## aqueous OH⁻-induced Si–Si bond cleavage in SiF3–SiH2CH3, a cluster model for Si:C, 3 additional explicit H₂O, etchant at 1 mol L⁻¹, associative reaction path
DLPNO-CCSD(T)/CBS//B3LYP-D4 plus ωB97M-V/SMD solvation results
remark: this method missed its lab check; the change with temperature is unreliable
base-10 logarithm of the per-bond Eyring rate in s⁻¹ at 80 °C and an etchant concentration of 1 mol L⁻¹: -1.5

## the aqueous cleavage of the Si-Ge bond of Si(GeH3)(OH)2-GeH3 (a cluster model of SiGe) by HF2⁻, 4 further explicit waters, etchant at 1 mol/L, associative path
r²SCAN-D4/SMD//B3LYP-D4 results
remark: this method missed its lab check; the change with temperature is unreliable; ωB97M-V's barriers for Ge and SiGe are far above those from measured etch rates
base-10 logarithm of the per-bond Eyring rate in s⁻¹ at 80 °C and an etchant concentration of 1 mol L⁻¹: 5.8

## breaking of the Al-As bond in a cluster model of AlAs, AlCl2(H2O)-AsH2, on reaction with HBr in the aqueous phase, 3 additional explicit water molecules, 1 M preassociated etchant, direct pathway without adduct formation
r²SCAN-D4/SMD//B3LYP-D4 results
remark: this method missed its lab check; the change with temperature is unreliable; another path, with a much lower barrier, may be taken instead; the metal has fewer neighbors than in many solids, so may react far more easily than its film; the metal may hold too few waters; ωB97M-V's barriers on metals are below measured ones
log10 of the pseudo-first-order Eyring rate constant per bond in s⁻¹ at 80 °C and 1 mol/L preassociated etchant: 7.2

## the aqueous cleavage of the Cd-Se bond of Cd(OH)(H2O)2-SeH (a cluster model of CdSe) by HBr, 3 further explicit waters, etchant at 1 mol/L, its parts already together, a path on which the metal first binds the new group
LC-ωPBE-D3(BJ)/SMD//B3LYP-D4 results
remark: this method missed its lab check; the change with temperature is unreliable; the metal has fewer neighbors than in many solids, so may react far more easily than its film; the metal may hold too few waters; ωB97M-V's barriers on metals are below measured ones
log10 of the pseudo-first-order Eyring rate constant per bond in s⁻¹ at 80 °C and 1 mol/L preassociated etchant: 5.4

## Si-O bond breaking in Si(CH2Cl)(CH3)2-OSiH3 by acid hydrolysis with aqueous H3O⁺, as a cluster model of a silylated oxide or low-k film, 3 extra explicit H2O, [etchant] = 1 M, direct route, no adduct
PBE0-D3(BJ)/SMD//B3LYP-D4 results
remark: this method missed its lab check; the change with temperature is unreliable; probably too high, as the hydronium must stay beside the bond
base-10 logarithm of the per-bond Eyring rate in s⁻¹ at 80 °C and an etchant concentration of 1 mol L⁻¹: -3.4
base-10 logarithm of the per-bond Eyring rate in s⁻¹ at 160 °C and an etchant concentration of 1 mol L⁻¹: -1.8

## aqueous-phase scission of the titanium–oxygen bond in TiF3-OTi(OH)3 (a molecular model for TiO2) by the OH⁻ ion, 1 M etchant, +3 explicit H2O, hydrolytic cleavage
r²SCAN-D4/SMD//B3LYP-D4 results
remark: this method missed its lab check; the change with temperature is unreliable; rough, as its top isn't a saddle; the metal has fewer neighbors than in many solids, so may react far more easily than its film; the metal may hold too few waters; ωB97M-V's barriers on metals are below measured ones; forms with a further bridge, which can be much lower, were left out
base-10 logarithm of the per-bond Eyring rate in s⁻¹ at 80 °C and an etchant concentration of 1 mol L⁻¹: 8.2

## aqueous-phase scission of the cadmium–tellurium bond in Cd(OH)(H2O)2-TeH (a molecular model for CdTe) by the OH⁻ ion, 1 M etchant, +3 explicit H2O, hydrolytic cleavage
LC-ωPBE-D3(BJ)/SMD//B3LYP-D4 results
remark: this method missed its lab check; the change with temperature is unreliable; the metal has fewer neighbors than in many solids, so may react far more easily than its film; the metal may hold too few waters; ωB97M-V's barriers on metals are below measured ones
base-10 logarithm of the per-bond Eyring rate in s⁻¹ at 80 °C and an etchant concentration of 1 mol L⁻¹: 4.9

## Si–N bond cleavage by aqueous HF2⁻ in the silicon nitride cluster model SiF3-N(SiH3)2, 1 extra explicit H2O, 1 M etchant, associative mechanism
DLPNO-CCSD(T)/CBS//B3LYP-D4 plus ωB97M-V/SMD solvation results
remark: this method missed its lab check; the change with temperature is unreliable; with so few waters the barrier may be far off; ωB97M-V's Si-N barriers are far below those from measured etch rates
base-10 logarithm of the per-bond Eyring rate in s⁻¹ at 80 °C and an etchant concentration of 1 mol L⁻¹: 5.4